formula; space group; theory; result
Ag1 Ga8 Li7 Te16; P-4, tetragonal; r2SCAN meta-GGA; "volumetric mass density 4.75 g/cm³; energy above the lowest-energy combination of other phases 0 meV/atom; cohesion energy 2.97 eV per atom"
N8 Sb3 Sc9; P-3m1, trigonal; r2SCAN meta-GGA; "volumetric mass density 5.16 g/cm³; energy above the lowest-energy combination of other phases 72 meV/atom; cohesion energy 5.89 eV per atom; density of states at the Fermi level 0.13 per eV per atom"
K3Sr5Ge4Ta4O24; P-6m2; r2SCAN meta-GGA; "volumetric mass density 6.57 g/cm³; energy above the lowest-energy combination of other phases 71 meV/atom; cohesion energy 5.89 eV per atom; density of states at the Fermi level 0.17 per eV per atom"
Al1 C1 N1 Si1; P3m1, trigonal; r²SCAN+rVV10; "volumetric mass density 3.25 g/cm³; energy above the lowest-energy combination of other phases 39 meV/atom; cohesion energy 6.23 eV per atom"
pyrochlore yttrium zirconate; -; r2SCAN meta-GGA; "volumetric mass density 5.43 g/cm³; energy above the lowest-energy combination of other phases 54 meV/atom; cohesion energy 7.36 eV per atom"
In3 O7 V1; R3m, rhombohedral; r2SCAN meta-GGA; "volumetric mass density 5.19 g/cm³; energy above the lowest-energy combination of other phases 63 meV/atom; cohesion energy 4.91 eV per atom"
Li2 Ru1 Si1 Sr1; P4/nmm, tetragonal; r2SCAN meta-GGA; "volumetric mass density 3.38 g/cm³; cohesion energy 3.54 eV per atom; density of states at the Fermi level 0.538 per eV per atom"
Mg4 Mn1 P6 Rh6; Im-3m, cubic; GGA-PBEsol; "volumetric mass density 6.80 g/cm³; energy above the lowest-energy combination of other phases 30 meV/atom; density of states at the Fermi level 0.34 per eV per atom"